{"compound": "3C-SiC", "space_group": "F-43m", "system": "Er on Si's site, charge -1, no free-carrier scattering", "method": "r2SCAN + T-matrix and Boltzmann transport", "remark": "this method missed its lab check on dopants that give free carriers; the defect's scattering is probably a little low; rough, as it's largely extrapolated to long waves", "k_L (300 K, defect conc. 1e21 cm⁻³) [W/m-K]": 47.3}
{"compound": "ZnInGaO4 (indium gallium zinc oxide)", "space_group": "R3m, rhombohedral", "system": "boron replacing indium (B_In), ordered model, neutral, B relaxed off the site, like an interstitial beside a vacancy, 1e20 defects/cm³, averaged over directions", "method": "PBEsol (partly with r2SCAN force constants) + T-matrix and Boltzmann transport", "remark": "the same calculation in r2SCAN missed its lab check; the real, disordered material conducts heat much less well", "lattice thermal conductivity at room temperature with a boundary scattering length of 20 nm [W/m-K]": 4.26, "lattice thermal conductivity at room temperature with a boundary scattering length of 100 nm [W/m-K]": 6.71, "lattice thermal conductivity at room temperature with a boundary scattering length of 1000 nm [W/m-K]": 10.9}
{"compound": "wurtzite aluminum nitride", "system": "carbon replacing nitrogen (C_N), charge -1, no free-carrier scattering, averaged over directions", "method": "HSE06 (partly with r2SCAN force constants) + T-matrix and Boltzmann transport", "remark": "the same calculation in r2SCAN missed its lab check on dopants that give free carriers; the defect's scattering is probably a little low; the change in the bonds probably reaches beyond the atoms calculated", "300 K lattice thermal conductivity at a defect density of 1E17 cm-3 [W/m-K]": 340, "phonon heat conductivity for 1 × 10¹⁸ defects per cubic centimetre at room temperature [W/m-K]": 340, "κ_L at room temperature with 1 × 10¹⁹ defects/cm³ [W/m-K]": 335, "lattice contribution to the thermal conductivity at room temperature with 1 × 10²⁰ defects per cm³ [W/m-K]": 299, "k_L (300 K, defect conc. 1e21 cm⁻³) [W/m-K]": 183}
{"compound": "α-gallium(III) oxide", "space_group": "R-3c, rhombohedral", "system": "hafnium replacing gallium (Hf_Ga), charge +1, no free-carrier scattering, averaged over directions", "method": "PBEsol (partly with r2SCAN force constants) + T-matrix and Boltzmann transport", "remark": "the same calculation in r2SCAN missed its lab check on dopants that give free carriers; the defect's scattering is probably a little low", "300 K lattice thermal conductivity at a defect density of 1E17 cm-3 [W/m-K]": 15.2, "phonon heat conductivity for 1 × 10¹⁸ defects per cubic centimetre at room temperature [W/m-K]": 15.2, "κ_L at room temperature with 1 × 10¹⁹ defects/cm³ [W/m-K]": 14.9, "lattice contribution to the thermal conductivity at room temperature with 1 × 10²⁰ defects per cm³ [W/m-K]": 12.9, "k_L (300 K, defect conc. 1e21 cm⁻³) [W/m-K]": 8.01}